First-principles data

GaN, defect pair of substitutional Be on the Ga site and substitutional Mg on the Ga site (Be_Ga–Mg_Ga), overall spin moment 1 μB when the defect charge is -1, 0 μB when it is -2
functional: r2SCAN
remark: the pair isn't bound at some charges; from an extrapolated curve; such values missed their lab check
Franck–Condon energy EFC in final charge state -1, from the ground-state geometry of initial charge state -2: 0.21 eV
SHR in charge state -1, from the geometry of charge state -2: 3.8

monoclinic HfO2 (P21/c), Nb on Hf's site next to Si on Hf's site, net spin 1 μB at charge +2 and 0 μB at charge +1
functional: HISS
remark: the same atoms are lower as another defect; such values missed their lab check
Franck–Condon energy EFC in final charge state +2, from the ground-state geometry of initial charge state +1: 1.34 eV
SHR in charge state +2, from the geometry of charge state +1: 39
ħΩ (charge +2, +2/+1 configuration coordinate): 29 meV
Franck–Condon energy EFC in final charge state +1, from the ground-state geometry of initial charge state +2: 1.56 eV
SHR in charge state +1, from the geometry of charge state +2: 43
ħΩ (charge +1, +2/+1 configuration coordinate): 32 meV

AlN, substitutional Ir on the Al site (Ir_Al), overall spin moment 2 μB when the defect charge is -2, 1 μB when it is -3, metastable arrangement when it is -3
functional: DD-r2SCAN
remark: such values missed their lab check
Franck–Condon energy EFC in final charge state -2, from the ground-state geometry of initial charge state -3: 0.90 eV
SHR in charge state -2, from the geometry of charge state -3: 36
ħΩ (charge -2, -2/-3 configuration coordinate): 21 meV
Franck–Condon energy EFC in final charge state -3, from the ground-state geometry of initial charge state -2: 0.80 eV
SHR in charge state -3, from the geometry of charge state -2: 29
ħΩ (charge -3, -2/-3 configuration coordinate): 22 meV

Si, defect pair of a substitutional Al dopant and a substitutional Al dopant (Al_Si–Al_Si), overall spin moment 0 μB when the defect charge is 0, 1 μB when it is -1
functional: HISS
remark: such values missed their lab check
Franck–Condon energy EFC in final charge state 0, from the ground-state geometry of initial charge state -1: 0.29 eV
SHR in charge state 0, from the geometry of charge state -1: 11
ħΩ (charge 0, 0/-1 configuration coordinate): 25 meV
Franck–Condon energy EFC in final charge state -1, from the ground-state geometry of initial charge state 0: 0.42 eV
SHR in charge state -1, from the geometry of charge state 0: 11
ħΩ (charge -1, 0/-1 configuration coordinate): 38 meV